Calculated properties

crystal  space group  theory  bulk modulus [GPa]
monoclinic Y₆As₅Se  C2/m, #12  DFT (r2SCAN)  82
rhombohedral Ga₃O₃(PO₄)  R3m, #160  r2SCAN+rVV10  177
tetragonal Hg₂GeTe₄  I4̄, #82  DFT (r2SCAN)  29
AgHgSe  C2/m  r2SCAN+rVV10  33
orthorhombic BaTeS₃  Pnma, #62  DFT (r2SCAN)  28
ilmenite-type lithium metaarsenate  -  DFT (r2SCAN)  105
hexagonal Sc₃Sn  P6₃/mmc, #194  DFT (r2SCAN)  72
cubic In₄SnSe₄  Pa3̄, #205  DFT (r2SCAN)  27
monoclinic KFeTi₃O₈  Cm, #8  r2SCAN+U  138
BaPdF4  I4/mcm  DFT (r2SCAN)  62
monoclinic LaBi₃O₄Br₄  C2/m, #12  r2SCAN+rVV10  43
hexagonal WP (tungsten phosphide)  P6̄m2, #187  DFT (r2SCAN)  255
orthorhombic Ba₂BiInSe₅  Cmc2₁, #36  r2SCAN+rVV10  41
TcCd8Zn7Si16P32  C2  DFT (r2SCAN)  89
CrGeSbO6  P42nm  r2SCAN+U+rVV10  239
orthorhombic Y₃Te₄  Pbam, #55  r2SCAN+rVV10  40